Computed values

## ZnBa [P6₃/mmc]
HSE06 results
density of states within about 0.2 eV of the Fermi energy: 0.646 states/eV per atom

## GaSnTe [R-3m]
HSE06+D3(BJ) results
density of states within about 0.2 eV of the Fermi energy: 0.025 states/eV per atom

## Ni₂CeP₂(100) [I4/mmm], thickness t = 3.9 Å
PBEsol results
density of states within about 0.2 eV of the Fermi energy: 1.983 states/eV per atom
spin polarization near EF: 74.40 %
max. atomic spin moment ms: 0.843 Bohr magnetons

## Np₂NSb(112̄0) [R3̄m], thickness t = 5.0 Å
PBEsol results
density of states within about 0.2 eV of the Fermi energy: 3.272 states/eV per atom
spin polarization near EF: 77.95 %

## CuMo(110) [P4/mmm], thickness t = 3.6 Å
HISS results
density of states within about 0.2 eV of the Fermi energy: 0.362 states/eV per atom

## MoW₆ [I4/mmm]
r2SCAN results
density of states within about 0.2 eV of the Fermi energy: 0.439 states/eV per atom

## Fe₄NbHf₅(110) [P4/mmm], thickness t = 4.4 Å
PBEsol results
remark: doubtful
density of states within about 0.2 eV of the Fermi energy: 1.190 states/eV per atom

## TiRuRhAl [F-43m]
optB88-vdW results
density of states within about 0.2 eV of the Fermi energy: 0.065 states/eV per atom

## Hf2AlSi2 [Immm]
OFR2 results
density of states within about 0.2 eV of the Fermi energy: 0.410 states/eV per atom

## ZnRhRuV(110) [F4̄3m], thickness t = 8.4 Å
HSE06 results
density of states within about 0.2 eV of the Fermi energy: 0.479 states/eV per atom

## Hf2ZrIrAu2Al3 [Amm2], (010) surface, 5.8 Å film
HSE06 results
density of states within about 0.2 eV of the Fermi energy: 0.492 states/eV per atom

## PtNb, (100)-cut slab, thickness: approx. 9 Å
r2SCAN results
density of states within about 0.2 eV of the Fermi energy: 0.992 states/eV per atom

## Hf4ZrC2N3 [C2/m]
r²SCAN+rVV10+SOC results
density of states within about 0.2 eV of the Fermi energy: 0.227 states/eV per atom

## TaRh2 [Cmmm], (100) surface, 3.9 Å film
PBEsol results
density of states within about 0.2 eV of the Fermi energy: 0.843 states/eV per atom

## ordered Hf₁.₅Zr₀.₅Pd(110) [P4mm], thickness t = 9.3 Å
HSE06 results
density of states within about 0.2 eV of the Fermi energy: 0.441 states/eV per atom

## CuSrAs(112̄0) [P6̄m2], thickness t = 10.4 Å
vdW-DF2 results
density of states within about 0.2 eV of the Fermi energy: 0.091 states/eV per atom